When rhombohedral Y3Ni2 in R-3, no. 148 is calculated with r²SCAN, from the Fermi surface, the mean plasma frequency is 1.69 eV.

We ran r²SCAN, for the best-conducting or the mean polarisation on rhombohedral Ag3S8 in R-3, no. 148 and found that its energy of the lowest plasmon for the best-conducting or the mean polarisation is 2.11 eV.

When Gd2SnBr2 in P-3m1 is calculated with r²SCAN+rVV10, the net moment is 0.00 μB/atom.

We ran r2SCAN on cubic Li2AgIn in F-43m, no. 216 and found that its density is 5.61 g/cm³, its energy above competing phases is -5 meV/atom, its cohesive energy is 2.42 eV/atom and its states at Fermi level is 0.31 per eV per atom.

Experimentally, RhPS (pyrite type) has a density of 6.14 g/cm³ (298 K, X-ray density). We ran r²SCAN+rVV10 on cubic RhPS in P2_13, no. 198 and found that its density is 6.11 g/cm³, its energy above competing phases is 16 meV/atom and its cohesive energy is 5.02 eV/atom.

When hexagonal yttrium metaborate in P-6c2, no. 188 is calculated with r2SCAN, the net moment is 0.00 μB/atom.

When monoclinic Cs3GaWO6 in P2/m, no. 10 is calculated with HSE06, the calculated least direct gap is 4.87 eV.

We ran the Wannier-Mott model (on r²SCAN's masses and permittivity) on triclinic MgMo3SeS3 in P1, no. 1 and found that its radius of the exciton by the Wannier-Mott model is 10.0 Å and its binding energy of the exciton by the Wannier-Mott model is 0.063 eV.

When monoclinic Ge2P2S6 in C2/m, no. 12 is calculated with r²SCAN+rVV10, the density is 2.97 g/cm³, the energy above competing phases is 62 meV/atom and the cohesive energy is 3.62 eV/atom.

When cubic LiIr2Zn in Fm-3m, no. 225 is calculated with r2SCAN, the density is 14.75 g/cm³, the cohesive energy is 4.31 eV/atom and the states at Fermi level is 1.044 per eV per atom.

When monoclinic Sc2GaO3(BO3) in P2_1/m, no. 11 is calculated with r2SCAN, the calculated band gap is 4.77 eV.

When orthorhombic LiAuSe in Fddd, no. 70 is calculated with r²SCAN+rVV10, the lowest optical vibration at Γ is 7 cm⁻¹ and the highest vibration at Γ, with the longitudinal shift is 343 cm⁻¹.